First-principles data

When the aqueous etch step in which HF breaks the Si-N bond of SiF2-NH in silicon nitride modeled as the ring cluster SiF2NH(SiH2NH) (3 additional explicit water molecules, 1 M etchant, associative mechanism) is calculated with DLPNO-CCSD(T)/CBS//B3LYP-D4 plus ωB97M-V/SMD solvation (remark: this method missed its lab check), the ΔG of the reactant complex vs. separated reactants (25 °C) is 33.0 kJ/mol, the Gibbs free energy of the first transition state (Si-F bond formation and H transfer) relative to the separated reactants at 25 °C is 39.5 kJ/mol, the Gibbs free energy of the first intermediate (adduct) relative to the separated reactants at 25 °C is 26.5 kJ/mol, the ΔG(separated reactants → adduct Int2) at 25 °C is -75.6 kJ/mol and the ΔGPC relative to isolated reactants (T = 25 °C) is -135.9 kJ/mol.
We ran HSE06 on r²SCAN+rVV10 geometries on Hf0.5Zr0.5O2, tetragonal, S.G. P42/nmc, cation sites 6.25% Sc and 3.12% W (0 GPa, Zr15Hf14Sc2WO64 quasirandom supercell, single configuration) (remark: the same calculation in r2SCAN+rVV10 missed its lab check) and found that its energy referenced to the polar Pca21 structure is 43.7 meV per formula unit.
We ran r²SCAN ΔSCF on r²SCAN+rVV10 geometries on a surface Ga atom (bonded to 3 O, and to Cl of the adsorbate; 0.3 Å below the adsorbate-free surface's top heavy atom; one of 5 alike) beside reacted TaCl5 (split into Cl4Ta (on Ga and O) and Cl (on Ga)) on bare β-Ga2O3(010) (coverage 0.73 per nm²) (remark: its lab check passed, but had no case like this; the surface is metastable, as it has a lower form; its calibration, in a metal, may not carry over; other products may be lower) and found that its EB(Ga 2p3/2) (adsorbate-free surface E_vac = 0, calibrated to one experimental line) is 1123.37 eV.
When zinc blende AlN with Sr on 12.5% of the cation sites and Hf on 12.5% of the cation sites (stress-free, one quasi-random Al36Sr6Hf6N48 cell) is calculated with r²SCAN+rVV10, the volume per cation is 23.93 Å3.